Experiment gives UHg2 (P6/mmm) a formation enthalpy of -3.9 kcal/mol.
Task: estimate the MACE-MPA-0 (machine-learned potential) result for UHg2 (#191).
Answer: formation energy 0.13 eV per atom

Q: What does PET-OMat-S (machine-learned potential) give for TaW (Fd-3m)?
A: The formation energy is -0.06 eV per atom.